According to PBE0-D3(BJ)/SMD//B3LYP-D4, the aqueous cleavage of the Sn-O bond of Sn(OH)3-OZn(OH)(H2O)2 (a cluster model of an oxide of In, Ga, Zn or Sn, such as IGZO or ITO) by oxalic acid (3 further explicit waters, etchant at 1 mol/L, a path on which the metal first binds the new group) (remark: this method missed its lab check; includes the metal's uptake of water; the metal may hold too few waters; forms with a further bridge, which can be much lower, were left out) has a Gibbs energy of the product complex relative to the separated reactants (25 °C) of -153.7 kJ/mol.

According to ωB97M-V/C-PCM//B3LYP-D4, the aqueous cleavage of the Ge-Ge bond of Ge(GeH3)(OH)F-GeH3 (a cluster model of germanium) by F⁻ (3 further explicit waters, etchant at 1 mol/L, associative path) (remark: this method missed its lab check) has a Gibbs energy of the product complex relative to the separated reactants (25 °C) of -11.0 kJ/mol.

According to ωB97M-V/SMD//B3LYP-D4, the scission of the Si-N bond of Si(OH)$_3$-NH$_2$ (a Si3N4 model cluster) by HF$_2$⁻ in aqueous solution (cluster-continuum, 1 added explicit waters, etchant at 1 M, addition–elimination via an adduct) (remark: this method missed its lab check; with so few waters the separated reactants lie too high, so the etchant seems too reactive) has a Gibbs energy of the product complex relative to the separated reactants (25 °C) of -42.3 kJ/mol.

At the PBE0-D3(BJ)/SMD//B3LYP-D4 level, the aqueous oxidation of the Si-Si bond of SiF3-SiH2F (a cluster model of silicon) by HO2⁻ (3 further explicit waters, etchant at 1 mol/L, multistep oxidation) (remark: this method missed its lab check) shows a Gibbs energy of the product complex relative to the separated reactants (25 °C) of -624.8 kJ/mol.

According to r2SCAN-D4/SMD//B3LYP-D4, cleavage of the Si–O bond of a SiF$_2$-O unit in the ring cluster SiF$_2$O(SiH$_2$O)$_4$ (modelling SiO$_2$) by H$_3$PO$_4$ in aqueous solution (explicit solvation by 3 further H2O, 1 mol dm⁻³ etchant, by an associative mechanism) (remark: this method missed its lab check) has a Gibbs energy of the product complex relative to the separated reactants (25 °C) of 31.1 kJ/mol.

According to ωB97M-V/SMD//B3LYP-D4, the aqueous cleavage of the Si-O bond of Si(OSiH3)2(OH)-OH (a cluster model of SiO2) by H2PO4⁻ (3 further explicit waters, etchant at 1 mol/L, associative path) (remark: this method missed its lab check) has a Gibbs energy of the product complex relative to the separated reactants (25 °C) of 6.9 kJ/mol.

At the ωB97M-V/SMD//B3LYP-D4 level, the wet-etch step in which HF and H$_3$O⁺ in water jointly break the Ga-O bond of the Ga$_2$O$_3$ cluster model GaF$_2$(H$_2$O)-OGa(OH)$_2$(H$_2$O) (route starting with metal binding of the new group, in 1 M pre-associated etchant with 3 extra explicit solvent waters) (remark: this method missed its lab check; includes the metal's uptake of water; the metal may hold too few waters; forms with a further bridge, which can be much lower, were left out) shows a Gibbs energy of the product complex relative to the separated reactants (25 °C) of -68.0 kJ/mol.

At the PBE0-D3(BJ)/SMD//B3LYP-D4 level, the aqueous oxidation of the Ge-Si bond of Ge(OH)-Si at a corner of a ten-atom cage cut from silicon and capped with H, as on a (111) face, with Si elsewhere (a cluster model of SiGe) by H2O2 (3 further explicit waters, etchant at 1 mol/L, multistep oxidation) (remark: this method missed its lab check) shows a Gibbs energy of the product complex relative to the separated reactants (25 °C) of -389.8 kJ/mol.

At the ωB97M-V/C-PCM//B3LYP-D4 level, the reaction of the OH⁻ anion with NbO(OH)2–ONbO(OH)2 (model compound for Nb2O5) that cleaves the Nb–O linkage in water (with 3 extra water molecules treated explicitly, 1 mol L⁻¹ etchant, via hydrolysis) (remark: this method missed its lab check; includes the metal's uptake of water; the metal may hold too few waters; forms with a further bridge, which can be much lower, were left out) shows a Gibbs energy of the product complex relative to the separated reactants (25 °C) of -93.7 kJ/mol.

At the LC-ωPBE-D3(BJ)/SMD//B3LYP-D4 level, the cleavage of the Si–Ge bond by aqueous F⁻ in the SiH$_2$(GeH$_3$)-GeH$_3$ cluster model of SiGe (explicit solvation by 4 further H2O, 1 mol dm⁻³ etchant, by an associative mechanism) (remark: this method missed its lab check) shows a Gibbs energy of the product complex relative to the separated reactants (25 °C) of -6.2 kJ/mol.

At the r2SCAN-D4/SMD//B3LYP-D4 level, neutral aqueous hydrolysis of Si(OH)$_2$F–OSi(OH)$_3$ (a cluster mimicking SiO$_2$) at the Si–O bond (associative mechanism, in pure water, 2 extra water molecules treated explicitly) (remark: this method missed its lab check) shows a Gibbs energy of the product complex relative to the separated reactants (25 °C) of 10.3 kJ/mol.

At the r2SCAN-D4/SMD//B3LYP-D4 level, aqueous OH⁻ cleavage of the B-N bond of the B(NH$_2$)$_2$-NHB(NH$_2$)$_2$ cluster, a model of boron nitride (explicit solvation by 3 further H2O, 1 mol dm⁻³ etchant, by an associative mechanism) (remark: this method missed its lab check) shows a Gibbs energy of the product complex relative to the separated reactants (25 °C) of -8.5 kJ/mol.

At the ωB97M-V/C-PCM//B3LYP-D4 level, the oxidative attack of Br$_2$ on the Zn–S bond of the Zn(OH)(H$_2$O)$_2$–SH cluster model of ZnS in water (1 M etchant, +3 explicit H2O, multi-step oxidation) (remark: this method missed its lab check; includes the metal's uptake of water; the metal may hold too few waters) shows a Gibbs energy of the product complex relative to the separated reactants (25 °C) of -142.3 kJ/mol.

At the LC-ωPBE-D3(BJ)/SMD//B3LYP-D4 level, the Si(OH)$_3$-Si(GeH$_3$)$_3$ + HF reaction in water (Si-Si cleavage, SiGe cluster model) (explicit solvation by 3 further H2O, 1 mol dm⁻³ etchant, by an associative mechanism) (remark: this method missed its lab check) shows a Gibbs energy of the product complex relative to the separated reactants (25 °C) of -86.8 kJ/mol.

At the r2SCAN-D4/SMD//B3LYP-D4 level, aqueous Al-N scission with HF$_2$⁻ as the etching species (AlF$_2$(H$_2$O)-NHAl(OH)$_2$(H$_2$O) cluster for AlN) (explicit solvation by 3 further H2O, 1 mol dm⁻³ etchant, mechanism in which the metal first coordinates the new ligand) (remark: this method missed its lab check; includes the metal's uptake of water; the metal may hold too few waters; forms with a further bridge, which can be much lower, were left out) shows a Gibbs energy of the product complex relative to the separated reactants (25 °C) of -107.1 kJ/mol.

According to ωB97M-V/SMD//B3LYP-D4, F⁻-induced Ge-Si bond rupture with NH$_4$⁺ present in the GeH(OH)$_2$-SiH$_3$ cluster model of SiGe in aqueous media (associative mechanism, 3 additional explicit waters, preformed etchant complex at 1 mol/L) (remark: this method missed its lab check) has a Gibbs energy of the product complex relative to the separated reactants (25 °C) of 20.0 kJ/mol.